DFT results

| crystal | space group | system | functional | remark | result |
|---|---|---|---|---|---|
| Sr<sub>2</sub>Cu<sub>3</sub>Ga<sub>4</sub>Ge | P-4m2 | Si<sub>Ga</sub> (site 1 of 3), 12.5% Si-doped | HISS | - | density of states within about 0.4 eV of the Fermi level 0.307 states/eV per atom |
| Sr<sub>2</sub>Zn<sub>4</sub>InAl<sub>3</sub> | P-4m2 | neutral Sr<sub>i</sub>, 30 atoms per supercell | r2SCAN+D3(BJ)-ATM | - | density of states within about 0.4 eV of the Fermi level 0.350 states/eV per atom |
| SrAu<sub>3</sub>Zn<sub>2</sub> | P6/mmm | Li<sub>Zn</sub>, 25% Li-doped | BEEF-vdW | doubtful | density of states within about 0.4 eV of the Fermi level 0.366 states/eV per atom |
| EuCuSb | P63/mmc | - | GGA-PBEsol | - | density of states within about 0.4 eV of the Fermi level 2.427 states/eV per atom; spin polarisation near the Fermi level 95.72 %; largest spin moment on one atom 6.840 μB |
| B2 PdAl | Pm-3m | Zr substituting for Pd, 1 in 16 | GGA-PBEsol | - | density of states within about 0.4 eV of the Fermi level 0.426 states/eV per atom |
| TiMoAl4 | I-4m2 | neutral Al vacancy (next to 8 Al and 4 Ti), 48-atom cell | GGA-PBEsol | doubtful: it relaxed to a cell whose proportions differ from the given one's by over 8% | density of states within about 0.4 eV of the Fermi level 0.636 states/eV per atom |
| Fe7Ni | R-3m | - | OFR2 | - | density of states within about 0.4 eV of the Fermi level 0.873 states/eV per atom; spin polarisation near the Fermi level -14.48 %; largest spin moment on one atom 2.649 μB |
| Y<sub>3</sub>PdZn<sub>3</sub>Ge<sub>2</sub> | P31m | - | r²SCAN | - | density of states within about 0.4 eV of the Fermi level 0.357 states/eV per atom |
| B2 PdCu | Pm-3m | Zr<sub>Pd</sub>, substituted fraction x = 1/16 | r2SCAN+SOC | - | density of states within about 0.4 eV of the Fermi level 0.401 states/eV per atom |
| YbPd | Pm-3m | neutral Pd-on-Yb antisite, 32-atom cell | r²SCAN | doubtful: the average over energy may be far from the value at the Fermi level itself, and can even change the other way | density of states within about 0.4 eV of the Fermi level 7.913 states/eV per atom |
| Ca<sub>2</sub>Zn<sub>4</sub>Ga<sub>3</sub>Al | C222 | Pb<sub>Ga</sub> (5-fold site), substituted fraction x = 1/9 | HSE | - | density of states within about 0.4 eV of the Fermi level 0.285 states/eV per atom |
| Sr<sub>6</sub>IrRh | Amm2 | neutral V<sub>Sr</sub> (site 2 of 4), 24 atoms per supercell | GGA-PBEsol | - | density of states within about 0.4 eV of the Fermi level 0.600 states/eV per atom |
| Hf<sub>3</sub>Zr<sub>3</sub>IrSb<sub>2</sub> | P31m | Mn<sub>Zr</sub>, substituted fraction x = 1/9 | HISS | - | density of states within about 0.4 eV of the Fermi level 0.485 states/eV per atom; spin polarisation near the Fermi level 4.20 %; net spin moment of the cell 4.015 μB; largest spin moment on one atom 4.568 μB |
| NbRu<sub>3</sub>Co<sub>2</sub>Al<sub>4</sub> | P4mm | - | rMS-RPBEl | - | density of states within about 0.4 eV of the Fermi level 0.566 states/eV per atom |
| SrLa<sub>3</sub>Zn<sub>2</sub> | P4/mmm | Cu<sub>Zn</sub>, substituted fraction x = 1/8 | HSE | doubtful: the cells may be in different spin or electronic states, so their differences needn't come from the stated change | density of states within about 0.4 eV of the Fermi level 0.798 states/eV per atom |
| CaFeNiSi<sub>2</sub> | I-4m2 | Zn<sub>Fe</sub>, substituted fraction x = 1/5 | r²SCAN | - | density of states within about 0.4 eV of the Fermi level 0.522 states/eV per atom |
| TiV5W2 | I4/mmm | Hf substituting for Ti, 1 in 4 | r2SCAN+D3(BJ)-ATM | - | density of states within about 0.4 eV of the Fermi level 1.337 states/eV per atom |
| Hf2Mn3Fe | R-3m | - | HSE12 | doubtful: the average over energy may be far from the value at the Fermi level itself, and can even change the other way | density of states within about 0.4 eV of the Fermi level 0.302 states/eV per atom |
| Sr2TiRuO6 | Fm-3m | V substituting for Ru, 1 in 4 | GGA-PBEsol | - | density of states within about 0.4 eV of the Fermi level 0.252 states/eV per atom; spin polarisation near the Fermi level -50.97 %; net spin moment of the cell 4.935 μB; largest spin moment on one atom 0.996 μB |
| Ba2UCoO6 | Fm-3m | - | r²SCAN | doubtful | density of states within about 0.4 eV of the Fermi level 0.454 states/eV per atom; spin polarisation near the Fermi level -77.85 % |
| CrMo3C2 | Fmm2 | - | MN15-L | - | density of states within about 0.4 eV of the Fermi level 0.653 states/eV per atom |
| Ca<sub>2</sub>PdAl<sub>3</sub> | P6<sub>3</sub>/mmc | - | vdW-DF3-opt2 | - | density of states within about 0.4 eV of the Fermi level 0.447 states/eV per atom |
| SrMgCu<sub>2</sub>P<sub>2</sub> | C2/m | - | r²SCAN | - | density of states within about 0.4 eV of the Fermi level 0.074 states/eV per atom |
| TaMnIr<sub>2</sub> | P4/mmm | Nb<sub>Ta</sub>, substituted fraction x = 1/8 | r²SCAN | - | density of states within about 0.4 eV of the Fermi level 0.693 states/eV per atom; spin polarisation near the Fermi level -24.01 %; net spin moment of the cell 18.44 μB; largest spin moment on one atom 2.841 μB |